First-principles data

crystal, space group, case, theory, energy of formation [eV]
tetragonal Ta3NbMo2, P4/mmm, "neutral missing Mo atom, 24-atom supercell, elemental reference states", DFT (PBEsol), 3.35